Computed values

HSE06 run on rhombohedral LaYSbAs (R3m, no. 160) finished: elastic constant C33 = 108.1 GPa, elastic constant C44 = 55.29 GPa, Poisson's ratio (Hill average) = 0.242, longitudinal speed of sound in a polycrystal = 4.513 km/s, transverse speed of sound in a polycrystal = 2.633 km/s, elastic Debye temperature = 281.4 K
PBEsol run on tetragonal ordered MnGe₀.₅Sn₀.₅ (P4/mmm, no. 123) (remark: not the ground state) finished: elastic constant C33 = 162.7 GPa, elastic constant C44 = -53.68 GPa, largest spin moment on one atom = 1.749 μB, magnetocrystalline anisotropy (positive for an easy axis) = 0.056 meV/atom, magnetocrystalline anisotropy per volume (positive for an easy axis) = 0.628 MJ/m³, orbital moment of the most magnetic element = 0.026 μB
LDA run on tetragonal Ba₂SrAlO (barium strontium aluminum oxide) (P4/mmm, no. 123), using the Ba₂SrInO cell parameters finished: elastic constant C33 = 73.57 GPa, elastic constant C44 = 27.36 GPa, Poisson's ratio (Hill average) = 0.253, longitudinal speed of sound in a polycrystal = 3.990 km/s, transverse speed of sound in a polycrystal = 2.294 km/s, elastic Debye temperature = 246.5 K
AM05 run on tetragonal Rb₂MgH₄ (rubidium magnesium hydride) (I4/mmm, no. 139), using the Cs₂MgH₄ cell parameters finished: elastic constant C33 = 7.01 GPa, elastic constant C44 = 10.77 GPa, Poisson's ratio (Hill average) = 0.052, longitudinal speed of sound in a polycrystal = 3.071 km/s, transverse speed of sound in a polycrystal = 2.110 km/s, elastic Debye temperature = 253.1 K